DFT results

Q: What does r²SCAN+U give for the MnCa2F6 (10-10) surface (space group No. 164)?
A: The specific surface energy is 0.64 J/m^2.